When NiCoRuSi6 (P3m1) (+1.5% biaxial strain in (0001), no Poisson relaxation) is calculated with MACE-MPA-0 (machine-learned potential), the E_strained − E_unstrained is 6.367 meV/atom and the mean in-plane normal stress in the tension-positive convention is 4.700 GPa.
We ran MACE-MPA-0 (machine-learned potential) on Al2Ta3Ti3C4 (P3m1) (biaxially strained by -0.5% in the (10-10) plane) and found that its E_strained − E_unstrained is 0.852 meV/atom and its mean in-plane normal stress in the tension-positive convention is -2.148 GPa.
When GaIn7Te4Se4 (Pm) (-1% [100] uniaxial strain) is calculated with r2SCAN+D3(BJ), the E_strained − E_unstrained is 0.567 meV/atom and the longitudinal stress in uniaxial tension (+) or compression (−) is -0.551 GPa.
When GeSiO4 (P-421m) (biaxially strained by -1.2% in the (100) plane) is calculated with PET-OMat-S (machine-learned potential), the E_strained − E_unstrained is 3.506 meV/atom and the mean in-plane normal stress in the tension-positive convention is -5.730 GPa.
We ran PET-MAD-S 1.6 (machine-learned potential) on Ca3PbF8 (Cmmm) (-3% biaxial strain in the (001) plane) and found that its E_strained − E_unstrained is 11.59 meV/atom and its mean in-plane normal stress in the tension-positive convention is -4.434 GPa.
When TaInAs2Cl2 (Pm) (biaxially strained by +1.6% in the (001) plane) is calculated with optB88-vdW, the E_strained − E_unstrained is 1.519 meV/atom and the mean in-plane normal stress in the tension-positive convention is 0.409 GPa.
When Mo4SrBa3O16 (P1) (biaxially strained by +0.75% in the (010) plane) is calculated with r²SCAN, the E_strained − E_unstrained is 0.658 meV/atom and the mean in-plane normal stress in the tension-positive convention is 0.845 GPa.
When TiZr2HfO8 (I-4) (+2% strain along the [110] axis, no transverse cell relaxation) is calculated with MACE-MPA-0 (machine-learned potential), the E_strained − E_unstrained is 3.457 meV/atom and the longitudinal stress in uniaxial tension (+) or compression (−) is 4.872 GPa.